crystal  space group  system  method  remark  result
amorphous In-Zn oxide (In:Zn = 1:1)  -  O atom (bonded to 2 In and 2 Zn; 3.61 Å from the defect) at an O vacancy with one H 2.0 Å away (charge -1; as H on metal; the missing O was bonded to 1 In and 3 Zn; the metals nearest to the vacant site are In at 1.6 Å, Zn at 1.9 Å, Zn at 2.1 Å, Zn at 2.6 Å and Zn at 3.3 Å)  LAK on r²SCAN geometries  such values missed their lab check; a learned potential made the glass; it may ionize in a larger cell; metals trap two of the electrons, and in HSE06 such forms are almost never as stable as charge +1  quadrupole coupling C_Q of ¹⁷O 3.43 MHz
VSi2  P6222  bromine interstitial migration, Br on the Si site with that Si atom displaced, fastest direction, in the (001) plane, 1 bar Br2, dilute limit, no compound formation  PBEsol + harmonic transition-state theory on rescaled r²SCAN geometries and vibrations  not checked against measurements; the lowest interstitial has a host atom off its site, which may take a high barrier to reach; in the undisturbed crystal it would dissolve less, bind to vacancies much more strongly and perhaps move faster; the small cell strains the saddle, raising its energy  log10 of the permeability in atoms/(m s) (100 °C) -106.3; log10 of the permeability in atoms/(m s) (400 °C) -51.6; log10 of the permeability in atoms/(m s) (800 °C) -26.2
c-Si  -  substitutional iodine, defect charge +2, spin moment 1 μB, phonon-electron scattering not included  HSE06 (partly with r²SCAN force constants) + T-matrix and Boltzmann transport  the same calculation in r2SCAN missed its lab check on dopants that give free carriers; leaves out scattering by the defect's spin or reorientation; from a small supercell, whose images affect the defect strongly  lattice thermal conductivity at 300 K (1e17 defects/cm³) 172 W/(m K); lattice thermal conductivity at 300 K (1e18 defects/cm³) 161 W/(m K); lattice thermal conductivity at 300 K (1e19 defects/cm³) 121 W/(m K); lattice thermal conductivity at 300 K (1e20 defects/cm³) 57.6 W/(m K)
reaction Co(tmeda)Cl2* → CoCl2* + tmeda* on Co/Si-terminated CoSi(100) precovered with 6.4 Cl per nm²  -  1.56 nm² cell, tmeda: tetramethylethylenediamine  harmonic transition-state theory on RPBE//rev-vdW-DF2  the barrier may be far too high, as the path may not begin at the reactant's lowest pose; only an estimate, as no saddle converged; may be too fast, as any rise to the separated fragments isn't counted; the reactant is unbound in this method, so this means little  log10 of the forward rate constant in s⁻¹ (200 °C) 4.5; log10 of the forward rate constant in s⁻¹ (300 °C) 6.0; log10 of the forward rate constant in s⁻¹ (400 °C) 7.1
bare (001)-oriented monoclinic HfO2 surface  -  ordered monolayer of the thiol C6HF5S (R-SH → RS* + H*, R = pentafluorophenyl, H* on a surface anion), 3.79 molecules per square nanometre, with 2 in the computational cell  optB88-vdW on rev-vdW-DF2 geometries  not checked against measurements; the surface may rebuild to a lower form  reaction energy per molecule (from the uncoated surface and the gas, negative if favourable) -1.94 eV
first transition state in the aqueous cleavage of the Si-H bond of SiH2(OH)-H by OH⁻  -  3 further explicit waters, etchant at 1 mol/L, associative path; at this point: Si-O forms and H transfer  B3LYP-D4/C-PCM  -  Si-H distance (bond to the leaving group) 1.483 Å; magnitude of the imaginary frequency 120 cm-1; Si-O distance (forming bond) 2.503 Å; angle between the forming bond and the bond to the leaving group 76 degrees
c-BN  -  oxygen–vacancy defect pair (O_N–V_B), charge +1, spin 3/2, about C3v symmetry, nucleus: B with 4 N at 1.56 Å, 3.82 Å from the atom with the most spin, mean of 6 alike  HSE06  a state with opposed spins is lower; not HSE06's ground state  quadrupole coupling eQVzz/h of ¹¹B 0.08 MHz; net spin on the atom (in its Voronoi cell) 0.005 electrons; net s spin on the atom (in its PAW sphere) 0.001 electrons; net p spin on the atom (in its PAW sphere) 0.004 electrons
amorphous InZnO_x (In/Zn = 1/2)  -  In atom (bonded to 5 O; 3.98 Å from the defect) at an O vacancy holding one H (charge +1; as H on metal; the missing O was bonded to 1 In and 3 Zn; nearest metals Zn at 1.9 Å, Zn at 1.9 Å, In at 2.4 Å, Zn at 2.8 Å and In at 3.0 Å)  r2SCAN  such values missed their lab check, which had only other elements; a learned potential made the glass; includes a lasting rearrangement of the glass  quadrupole coupling C_Q of ¹¹⁵In 225 MHz; field-gradient asymmetry η 0.75